Crystal  Symmetry  Case  Method  Remark  Result  lab value
Sr2H2ClBr  P4mm  neutral Br-on-Cl antisite, 24-atom cell  PBEsol  -  mean radial displacement of the defect's first coordination shell (positive outward) 0.013 angstrom; max. displacement of host atoms 0.037 angstrom  -
alpha-SnO  -  substitutional H impurity at the O site (H_{O}), under -0.75% of biaxial strain in the (001) plane, 25% H  LDA  -  mean density of states in a window of roughly ±0.4 eV centred on E_F 0.313 states/eV per atom  -
Ge3Si3N8  C2  O substituting for N (site 1 of 4), 6.25% O  PBE  -  largest single-site spin moment (m_max) 0.215 Bohr magnetons  -
hexagonal La2O3  P-3m1  neutral O vacancy (6-fold site), 30-atom cell  HSE06@PBE  -  calculated width of the largest electronic gap close to E_F 3.926 eV; calculated energy separation between the highest filled and lowest empty states 1.282 eV  undoped La2O3 (P-3m1): band gap 6.0 eV (approximate)
CaSrF4 (calcium strontium fluoride)  R-3m  neutral missing Ca atom (v_{Ca}), 24-atom cell  PBEsol  -  total spin magnetic moment of the cell 2 Bohr magnetons; largest single-site spin moment (m_max) 0.188 Bohr magnetons  -
SnGeSe2  Pmc21  nanosheet, 2 layers  PBE  -  calculated minimum direct band gap 0.961 eV  -
2H-TaS2  P63/mmc  neutral Ta vacancy, 24-atom cell, S-rich  PBE  doubtful: it includes the strain energy of another functional's geometry  formation energy E_f 2.10 eV  -
chalcopyrite CuGaS2(110)  -  5.6 Å film  PET-OMat-S (machine-learned potential)  -  γ_surf 0.41 J/m²  -
A15 Nb3Sn  Pm-3n  -  r2SCAN  doubtful  mean density of states in a window of roughly ±0.4 eV centred on E_F 0.994 states/eV per atom  -
WC-type MoP(11-20)  -  9.6 Å film  MACE-MPA-0 (machine-learned potential)  -  γ_surf 2.25 J/m²  -
Sb2Te3  R-3m  nanosheet, 3 layers  HSE06  -  IP 4.75 eV  -
SiGe  P3m1  -  PBE  -  V/N 22.1 Å³/atom  -